Crystal	Case	Functional	Remark	¹¹⁵In nuclear quadrupole coupling constant (C_Q) [MHz]
amorphous InGaZnO4 with a low mass density of 5.24 g cm⁻³	In atom (bonded to 6 O; 3.38 Å from the defect) at interstitial H (charge -1; as H on metal; nearest metals Ga at 1.6 Å, In at 2.0 Å, Ga at 2.9 Å, Ga at 3.1 Å and Ga at 3.1 Å)	LAK on r2SCAN geometries	such values missed their lab check, which had only other elements; a learned potential made the glass; usually not the lowest form at this charge	-245